DFT results

compound; system; theory; remark; result
In-Ga-Zn oxide (amorphous, 5:1:6 metal atomic ratio); In atom (bonded to 5 O at 2.09 to 2.48 Å), pristine, quenched model 4; r²SCAN; "such values missed their lab check, which had only other elements; a learned potential made the glass"; "C_Q (e²qQ/h) of ¹¹⁵In 200 MHz; ηQ 0.72"
surface-hydroxylated m-HfO₂(1̄11) (2.3 OH_t and 2.3 OH_br per nm²); C atom (bonded to 2 H and 2 C) of intact adsorbed (2,4-dimethylpentadienyl)(ethylcyclopentadienyl)ruthenium, surface coverage 0.76 nm⁻²; PBEsol ΔSCF on r²SCAN+rVV10 geometries; not checked against measurements; core-level C 1s binding-energy shift (relative to C bonded to 2 H and 2 C in gaseous Ru(EtCp)(dmpd)) -0.43 eV
Mo(110) surface with a 1/2 ML (2×1) oxygen overlayer in threefold sites; "surface Mo atom (bonded to 2 O and 10 Mo, and to Cl of the adsorbate; 1.1 Å below the adsorbate-free surface's top heavy atom) beside reacted SiMe3Cl (split into C3H9Si (on O) and Cl (on Mo)), surface coverage 0.89 nm⁻²"; RPBE ΔSCF on r²SCAN+rVV10 geometries; "its lab check passed, but had no case like this; other products may be lower"; "EB(Mo 3d5/2) (EF = 0, calibrated to one experimental line) 228.27 eV; Mo 3d5/2 binding energy shift relative to the substrate peak 0.37 eV"
SnO₂ (space group P42/mnm) with 2.08% of the Sn atoms replaced by W (5.7×10²⁰ cm⁻³); periodic dopants in the neutral charge state, lattice vectors of the r2SCAN-relaxed undoped host, spin-orbit effects omitted; TASK on r²SCAN geometries; "not checked against measurements; dopant states pin the Fermi level, so the carrier count is an estimate"; "CBM weight on W 0.6 %; spin splitting at the bottom of the conduction band (E_minority − E_majority) 0.005 eV"